Calculated properties

r²SCAN+U fit to orders predicts that BaLaFeMoO6 [P21/m] (transition: Néel) has a T_N^MF (total-energy mapping) of 451 K, a θCW (fit to energies of magnetic configurations) of -467 K, a width of the magnon spectrum from mapping the energies of magnetic orders onto a spin model of 92 meV and a magnon speed from a fit to the energies of magnetic configurations of 27.3 km/s.
r²SCAN+U fit to orders predicts that sodium chromium fluoride (Na4CrF6) [P4/mmm] (transition: Néel) has a T_N^MF (total-energy mapping) of 176 K, a θCW (fit to energies of magnetic configurations) of -176 K, a width of the magnon spectrum from mapping the energies of magnetic orders onto a spin model of 23 meV and a magnon speed from a fit to the energies of magnetic configurations of 14.9 km/s.
r²SCAN fit to orders gives hollandite-type MnO2 (transition: Néel) a T_N^MF (total-energy mapping) of 184 K, a θCW (fit to energies of magnetic configurations) of -162 K, a width of the magnon spectrum from mapping the energies of magnetic orders onto a spin model of 34 meV and a magnon speed from a fit to the energies of magnetic configurations of 6.3 km/s. Experimentally, MnO2 (phase not stated) has a Curie-Weiss temperature of -480 K.